## (101)-oriented α-cristobalite SiO2 with a single-silanol surface concentration of 4.9 × 10¹⁴ cm⁻², C atom (in C7H9Ru; bonded to H, 2 C and Ru; one of 4 alike) of the adsorbed product of the step O-H* + Ru(EtCp)(dmpd) → O-Ru(EtCp)* + Hdmpd (dmpd = 2,4-dimethylpentadienyl), adsorption density 0.61 nm⁻²
PBEsol ΔSCF on r2SCAN+rVV10 geometries results
remark: its lab check passed, but had no case like this; the product may have lower forms
C 1s core-electron binding energy (CEBE) from the adsorbate-free substrate's vacuum level on a scale anchored to one measured line: 290.43 eV